DFT results

| compound | space group | case | theory | remark | result |
|---|---|---|---|---|---|
| Cu2CoSnS4 | I-42m | on the r2SCAN structure | r2SCAN+DMFT at 600 K, paramagnetic | - | computed band gap 1.00 eV |
| orthorhombic TaCoNiPt | Pmmm | - | r2SCAN + spin-orbit coupling | - | magnetic anisotropy constant 0.37 MJ/m³; magnetic anisotropy energy 0.12 meV per magnetic atom |
| L12-ordered CoPt3 | - | V_Pt⁰ defect, Pt-rich | DFT (r2SCAN) | - | unrelaxed formation energy 1.84 eV |
| rhombohedral Rb2NaVF6 | R-3m | - | r2SCAN + spin-orbit coupling | - | magnetic anisotropy constant -0.16 MJ/m³; magnetic anisotropy energy -0.15 meV per magnetic atom |
| orthorhombic NaLi2MnO4 | Pmn2_1 | - | r2SCAN + spin-orbit coupling | - | orbital moments (spins along a, Mn) -0.021 μB; orbital moments (spins along b, Mn) -0.020 μB |
| trigonal InCrVF6 | P312 | - | r2SCAN + spin-orbit coupling | - | magnetic anisotropy constant -0.0033 MJ/m³; magnetic anisotropy energy -0.0015 meV per magnetic atom |
| rhombohedral VWMnCo9 | R3m | - | r2SCAN + spin-orbit coupling | - | orbital moments (spins along c, W) 0.038 μB; orbital moments (spins along c, Mn) 0.014 μB; orbital moments (spins along a, W) 0.033 μB; orbital moments (spins along a, Mn) 0.020 μB |
| AgBiCr2O8 | I-4 | Pb on Bi's site, in equilibrium with the phases into which the crystal would decompose | r2SCAN with HSE06 band edges | By its imaginary polar vibration the perfect crystal would distort at 0 K, and these numbers are for the undistorted form | formation energy with Fermi level at valence band top (charge +1) 1.07 eV |
| Ag5SbS4 | Cmc21 | interstitial H | DD-RSH-CAM | - | transition level above valence band (+1/-1) 1.44 eV; transition level below conduction band (+1/-1) 0.35 eV |
| Na2PaIrO6 | C2/m | 193Ir Mössbauer spectrum | DFT (r2SCAN) | - | quadrupole splitting (Ir) -2.29 mm/s; field gradient Vzz (Ir) -13.0 ×10²¹ V/m²; field gradient's asymmetry (Ir) 0.96 |
| cubic Rh2NbIn | Fm-3m | - | DFT (r2SCAN) | - | spin wave stiffness 437 meV Å²; exchange stiffness 3.3 pJ/m |
| WFeAl | I4mm | - | r2SCAN + spin-orbit coupling | - | orbital moments (spins along [1 −1 0], W) 0.016 μB |
| monoclinic Fe2Pt8Zn | C2/m | - | r2SCAN + spin-orbit coupling | - | orbital moments (spins along b, Fe) 0.059 μB; orbital moments (spins along [−0.02 0 1], Fe) 0.070 μB |
| R-Nb2O5 | C2/m | F on O's site, site 4i at 0.15 0 0.51, in the growth that favours it most | r2SCAN with HSE06 band edges | further charges may be stable | formation energy with Fermi level in mid gap -1.31 eV |
| CuAlSe2(110)/BiAlO3(11-20) | - | - | r2SCAN+rVV10 | - | interface dipole 1.93 eV |
| monoclinic In2AlAsSe3 | Cm | - | r2SCAN+rVV10 | - | rms displacement at 298 K (In, a) 0.118 Å; rms displacement at 298 K (In, b) 0.116 Å; rms displacement at 298 K (In, c) 0.121 Å; rms displacement at 298 K (Al, a) 0.112 Å; rms displacement at 298 K (Al, b) 0.110 Å; rms displacement at 298 K (Al, c) 0.104 Å |